Relaxed structures from a DFT study of the etch step *OH + *OH → *O + H2O(g) (H2O forming from OH and a neighbouring OH; once the site has reacted with 2 HCl) on bare wurtzite ZnO(10-10)

They can include metastable forms and reference structures, such as a clean host or a free molecule. Learned potentials proposed many of the starting structures, and made any amorphous part.

A slab (Cl2H2O64Zn64), relaxed in r2SCAN+rVV10 with the first 64 atoms held:
132
Lattice="12.9027 0 0 0 10.3924 0 0 0 25" pbc="T T F"
O 1.611 1.972 6
O 4.837 1.972 6
O 8.062 1.972 6
O 11.288 1.972 6
O 1.611 7.168 6
O 4.837 7.168 6
O 8.062 7.168 6
O 11.288 7.168 6
Zn 1.607 0.163 6.344
Zn 4.833 0.163 6.344
Zn 8.059 0.163 6.344
Zn 11.284 0.163 6.344
Zn 1.607 5.359 6.344
Zn 4.833 5.359 6.344
Zn 8.059 5.359 6.344
Zn 11.284 5.359 6.344
Zn 3.224 2.578 6.815
Zn 6.45 2.578 6.815
Zn 9.675 2.578 6.815
Zn 12.901 2.578 6.815
Zn 3.224 7.774 6.815
Zn 6.45 7.774 6.815
Zn 9.675 7.774 6.815
Zn 12.901 7.774 6.815
O 3.22 4.541 6.964
O 6.446 4.541 6.964
O 9.671 4.541 6.964
O 12.897 4.541 6.964
O 3.22 9.737 6.964
O 6.446 9.737 6.964
O 9.671 9.737 6.964
O 12.897 9.737 6.964
O 0.003 1.941 8.765
O 3.228 1.941 8.765
O 6.454 1.941 8.765
O 9.68 1.941 8.765
O 0.003 7.137 8.765
O 3.228 7.137 8.765
O 6.454 7.137 8.765
O 9.68 7.137 8.765
Zn -0.001 5.179 8.878
Zn 3.225 5.179 8.878
Zn 6.45 5.179 8.878
Zn 9.676 5.179 8.878
Zn -0.001 10.376 8.878
Zn 3.225 10.376 8.878
Zn 6.45 10.376 8.878
Zn 9.676 10.376 8.878
Zn 1.616 2.556 9.675
Zn 4.841 2.556 9.675
Zn 8.067 2.556 9.675
Zn 11.293 2.556 9.675
Zn 1.616 7.752 9.675
Zn 4.841 7.752 9.675
Zn 8.067 7.752 9.675
Zn 11.293 7.752 9.675
O 1.612 4.53 9.758
O 4.838 4.53 9.758
O 8.064 4.53 9.758
O 11.289 4.53 9.758
O 1.612 9.726 9.758
O 4.838 9.726 9.758
O 8.064 9.726 9.758
O 11.289 9.726 9.758
O 1.651 1.938 11.538
O 11.255 1.938 11.538
O 1.643 7.127 11.539
O 11.263 7.127 11.539
O 4.82 1.955 11.592
O 8.086 1.955 11.592
Zn 1.631 5.172 11.611
Zn 4.837 5.159 11.643
Zn 8.067 5.158 11.643
Zn 11.273 5.173 11.61
O 4.813 7.135 11.593
O 8.092 7.135 11.592
Zn 1.641 10.361 11.627
Zn 4.841 10.361 11.638
Zn 8.063 10.361 11.638
Zn 11.263 10.36 11.627
Zn 0.002 2.543 12.378
Zn 0.002 7.814 12.367
Zn 3.196 2.559 12.531
Zn 6.453 2.587 12.453
Zn 9.711 2.56 12.53
O 0 4.51 12.478
Zn 3.189 7.784 12.526
Zn 6.453 7.768 12.452
Zn 9.717 7.783 12.526
O 6.452 9.732 12.54
O 0.001 9.754 12.457
O 3.211 4.535 12.578
O 9.693 4.535 12.578
O 6.452 4.551 12.571
O 3.239 9.743 12.552
O 9.665 9.742 12.552
O 0.001 1.922 14.195
O 0.002 7.108 14.16
Zn 0 5.204 14.276
O 6.452 1.946 14.376
Zn 3.292 5.197 14.443
Zn 9.61 5.196 14.444
O 6.454 7.135 14.386
Zn 0 10.329 14.39
O 3.148 1.963 14.467
O 9.76 1.964 14.467
Zn 6.453 5.162 14.532
O 3.138 7.14 14.459
O 9.767 7.139 14.46
Zn 3.208 10.34 14.5
Zn 9.697 10.341 14.499
Zn 6.451 10.356 14.484
Zn 4.819 2.715 15.007
Zn 8.088 2.711 15.006
Zn 4.806 7.939 14.983
Zn 8.102 7.942 14.983
Zn 1.485 2.425 15.334
Zn 11.422 2.427 15.335
O 1.582 4.486 15.298
O 4.826 4.54 15.34
O 8.078 4.537 15.34
O 11.321 4.488 15.298
Zn 1.459 7.871 15.278
Zn 11.447 7.87 15.28
O 1.59 9.741 15.251
O 11.314 9.739 15.251
O 4.839 9.759 15.296
O 8.066 9.762 15.296
H 1.468 4.823 16.199
H 11.436 4.825 16.199
Cl 0 7.025 17.049
Cl 0.002 2.304 17.157

A slab (Cl2O63Zn64), relaxed in r2SCAN+rVV10 with the first 64 atoms held:
129
Lattice="12.9027 0 0 0 10.3924 0 0 0 25" pbc="T T F"
O 1.611 1.972 6
O 4.837 1.972 6
O 8.062 1.972 6
O 11.288 1.972 6
O 1.611 7.168 6
O 4.837 7.168 6
O 8.062 7.168 6
O 11.288 7.168 6
Zn 1.607 0.163 6.344
Zn 4.833 0.163 6.344
Zn 8.059 0.163 6.344
Zn 11.284 0.163 6.344
Zn 1.607 5.359 6.344
Zn 4.833 5.359 6.344
Zn 8.059 5.359 6.344
Zn 11.284 5.359 6.344
Zn 3.224 2.578 6.815
Zn 6.45 2.578 6.815
Zn 9.675 2.578 6.815
Zn 12.901 2.578 6.815
Zn 3.224 7.774 6.815
Zn 6.45 7.774 6.815
Zn 9.675 7.774 6.815
Zn 12.901 7.774 6.815
O 3.22 4.541 6.964
O 6.446 4.541 6.964
O 9.671 4.541 6.964
O 12.897 4.541 6.964
O 3.22 9.737 6.964
O 6.446 9.737 6.964
O 9.671 9.737 6.964
O 12.897 9.737 6.964
O 0.003 1.941 8.765
O 3.228 1.941 8.765
O 6.454 1.941 8.765
O 9.68 1.941 8.765
O 0.003 7.137 8.765
O 3.228 7.137 8.765
O 6.454 7.137 8.765
O 9.68 7.137 8.765
Zn -0.001 5.179 8.878
Zn 3.225 5.179 8.878
Zn 6.45 5.179 8.878
Zn 9.676 5.179 8.878
Zn -0.001 10.376 8.878
Zn 3.225 10.376 8.878
Zn 6.45 10.376 8.878
Zn 9.676 10.376 8.878
Zn 1.616 2.556 9.675
Zn 4.841 2.556 9.675
Zn 8.067 2.556 9.675
Zn 11.293 2.556 9.675
Zn 1.616 7.752 9.675
Zn 4.841 7.752 9.675
Zn 8.067 7.752 9.675
Zn 11.293 7.752 9.675
O 1.612 4.53 9.758
O 4.838 4.53 9.758
O 8.064 4.53 9.758
O 11.289 4.53 9.758
O 1.612 9.726 9.758
O 4.838 9.726 9.758
O 8.064 9.726 9.758
O 11.289 9.726 9.758
O 1.627 1.935 11.543
O 11.274 1.945 11.546
O 4.817 1.948 11.588
O 8.098 1.971 11.6
Zn 1.639 5.145 11.63
Zn 4.831 5.141 11.645
Zn 8.058 5.143 11.633
Zn 11.271 5.172 11.615
O 1.623 7.117 11.557
O 4.841 7.121 11.557
O 8.07 7.121 11.563
O 11.273 7.137 11.557
Zn 1.627 10.361 11.635
Zn 4.832 10.365 11.641
Zn 8.053 10.387 11.627
Zn 11.302 10.371 11.631
Zn 0.003 2.594 12.417
Zn 0.004 7.762 12.419
Zn 3.232 7.774 12.447
Zn 6.45 7.778 12.435
Zn 9.67 7.815 12.428
Zn 3.184 2.552 12.544
Zn 6.446 2.58 12.458
Zn 9.731 2.562 12.547
O 12.883 4.567 12.518
O 0.006 9.707 12.504
O 6.455 9.738 12.54
O 9.672 9.766 12.533
O 3.227 4.517 12.552
O 6.454 4.541 12.552
O 9.688 4.539 12.573
O 3.23 9.732 12.557
O 0.008 1.945 14.215
O 3.232 7.077 14.342
O 12.877 7.1 14.335
O 6.458 1.948 14.378
Zn 0.142 5.143 14.381
Zn 9.536 5.23 14.402
O 6.456 7.129 14.35
O 9.688 7.173 14.352
Zn 0.07 10.386 14.418
O 3.148 1.945 14.463
O 9.768 1.982 14.491
Zn 3.225 5.096 14.512
Zn 6.415 5.159 14.5
Zn 3.218 10.373 14.519
Zn 6.438 10.373 14.488
Zn 9.653 10.384 14.46
Zn 4.805 2.71 15.012
Zn 8.085 2.73 15.019
Zn 1.617 7.887 14.956
Zn 4.821 7.931 14.964
Zn 8.049 7.974 14.97
Zn 11.315 8.017 14.956
O 11.31 9.837 15.243
O 1.621 4.493 15.305
O 4.841 4.529 15.339
O 8.035 4.556 15.315
O 1.613 9.69 15.28
O 4.84 9.741 15.304
O 8.063 9.783 15.306
Zn 1.489 2.605 15.368
Zn 11.44 2.195 15.46
Cl 11.259 4.636 15.857
Cl 0.054 1.917 17.168

A slab (Cl2O63Zn64), relaxed in r2SCAN+rVV10 with the first 64 atoms held:
129
Lattice="12.9027 0 0 0 10.3924 0 0 0 25" pbc="T T F"
O 1.611 1.972 6
O 4.837 1.972 6
O 8.062 1.972 6
O 11.288 1.972 6
O 1.611 7.168 6
O 4.837 7.168 6
O 8.062 7.168 6
O 11.288 7.168 6
Zn 1.607 0.163 6.344
Zn 4.833 0.163 6.344
Zn 8.059 0.163 6.344
Zn 11.284 0.163 6.344
Zn 1.607 5.359 6.344
Zn 4.833 5.359 6.344
Zn 8.059 5.359 6.344
Zn 11.284 5.359 6.344
Zn 3.224 2.578 6.815
Zn 6.45 2.578 6.815
Zn 9.675 2.578 6.815
Zn 12.901 2.578 6.815
Zn 3.224 7.774 6.815
Zn 6.45 7.774 6.815
Zn 9.675 7.774 6.815
Zn 12.901 7.774 6.815
O 3.22 4.541 6.964
O 6.446 4.541 6.964
O 9.671 4.541 6.964
O 12.897 4.541 6.964
O 3.22 9.737 6.964
O 6.446 9.737 6.964
O 9.671 9.737 6.964
O 12.897 9.737 6.964
O 0.003 1.941 8.765
O 3.228 1.941 8.765
O 6.454 1.941 8.765
O 9.68 1.941 8.765
O 0.003 7.137 8.765
O 3.228 7.137 8.765
O 6.454 7.137 8.765
O 9.68 7.137 8.765
Zn -0.001 5.179 8.878
Zn 3.225 5.179 8.878
Zn 6.45 5.179 8.878
Zn 9.676 5.179 8.878
Zn -0.001 10.376 8.878
Zn 3.225 10.376 8.878
Zn 6.45 10.376 8.878
Zn 9.676 10.376 8.878
Zn 1.616 2.556 9.675
Zn 4.841 2.556 9.675
Zn 8.067 2.556 9.675
Zn 11.293 2.556 9.675
Zn 1.616 7.752 9.675
Zn 4.841 7.752 9.675
Zn 8.067 7.752 9.675
Zn 11.293 7.752 9.675
O 1.612 4.53 9.758
O 4.838 4.53 9.758
O 8.064 4.53 9.758
O 11.289 4.53 9.758
O 1.612 9.726 9.758
O 4.838 9.726 9.758
O 8.064 9.726 9.758
O 11.289 9.726 9.758
O 1.628 7.112 11.544
O 11.271 7.118 11.535
O 4.842 1.928 11.561
O 1.621 1.952 11.557
O 8.076 1.952 11.563
O 11.278 1.956 11.571
Zn 1.624 5.149 11.639
Zn 4.831 5.172 11.642
Zn 8.061 5.164 11.638
Zn 11.302 5.164 11.624
O 4.808 7.147 11.59
O 8.081 7.136 11.595
Zn 4.838 10.34 11.647
Zn 1.653 10.37 11.617
Zn 8.046 10.367 11.621
Zn 11.274 10.372 11.619
Zn 0.002 7.771 12.402
Zn 6.441 7.786 12.45
O 0.006 9.731 12.436
Zn -0.001 2.58 12.453
Zn 3.235 2.578 12.458
Zn 6.451 2.57 12.451
Zn 9.681 2.607 12.475
O 6.452 4.534 12.544
Zn 9.719 7.745 12.512
Zn 3.174 7.764 12.541
O 3.231 9.727 12.549
O 9.664 9.703 12.487
O 3.229 4.541 12.569
O 12.892 4.539 12.569
O 9.696 4.579 12.599
O 6.46 9.746 12.561
O 12.816 7.18 14.238
O 0.098 1.863 14.298
O 9.572 1.88 14.324
Zn 0.16 10.245 14.329
O 3.229 1.919 14.36
O 6.467 1.942 14.372
Zn 0.097 5.275 14.418
O 6.415 7.137 14.365
Zn 9.528 10.26 14.372
Zn 3.234 5.191 14.522
Zn 6.413 5.174 14.481
Zn 9.641 5.266 14.459
O 3.121 7.15 14.464
O 9.805 7.222 14.493
Zn 3.226 10.33 14.508
Zn 6.452 10.36 14.52
Zn 4.834 2.73 14.984
Zn 1.623 2.759 14.981
Zn 8.059 2.816 14.985
Zn 4.776 7.939 15.004
Zn 8.056 7.857 15.018
Zn 11.297 1.814 15.123
O 11.292 10.082 15.182
O 4.834 4.542 15.327
O 1.604 4.568 15.31
O 8.064 4.634 15.299
Zn 11.415 8.101 15.349
O 1.646 9.682 15.294
O 4.848 9.754 15.328
Zn 1.461 7.805 15.374
O 8.034 9.678 15.35
Cl 11.3 4.208 15.8
Cl 12.763 7.526 17.151
